Simulation summary

Crystal & Symmetry & Functional & Result \\
\hline
Ca2 Ga1 Pd2 & C2/c & r2SCAN & theoretical band gap 0.00 eV \\
La3AlBr3 & Pm-3m & r2SCAN & net spin moment 0.00 μB per atom \\
CuMoO$_4$-III & - & r2SCAN & mass density 5.56 g/cm3; decomposition energy ΔE$_d$ (compound minus competing phases) -7 meV per atom; cohesive energy 5.13 eV/atom \\
PbCu2O2 & C2/c & phonons at Γ and the response to a field (r2SCAN+U) & DC dielectric constant specified in the AMSET settings 13.9; effective polar optical phonon energy 28 meV \\